First-principles data

- Bi2AsS [R-3m], (10-11)-oriented surface: r²SCAN+rVV10 E_vac − EF 4.25 eV
- Ru2Ge (ruthenium germanide) [Pnma], (010)-oriented surface: r2SCAN E_vac − EF 4.75 eV
- AuCu3-type Sn3Y, (111)-oriented surface: r2SCAN E_vac − EF 3.94 eV
- Sc2BiTe (scandium bismuth telluride) [Pbcm], (100)-oriented surface: r²SCAN+rVV10 E_vac − EF 3.48 eV
- Fe6Ga2Al intermetallic [P-3m1], (0001)-oriented surface: r2SCAN E_vac − EF 4.34 eV
- Mn6Co5Ga intermetallic [P3m1], (11-20)-oriented surface: r2SCAN E_vac − EF 4.52 eV
- GdNi4In intermetallic [F-43m], (100)-oriented surface: r2SCAN E_vac − EF 3.12 eV
- CuSiAsTe [R3m], (11-20)-oriented surface: RPBE E_vac − EF 4.60 eV
- T2-V5SiB2, (102)-oriented surface: r2SCAN E_vac − EF 4.26 eV
- GdTl intermetallic [P4/mmm], (211)-oriented surface: r2SCAN E_vac − EF 3.34 eV
- 1T-GeTe2 [P-3m1], (0001) surface: r²SCAN+rVV10 E_vac − EF 5.10 eV
- Sc6Ni2Ge (scandium nickel germanide) [Immm], (011)-oriented surface, spin-unpolarized: r2SCAN E_vac − EF 3.48 eV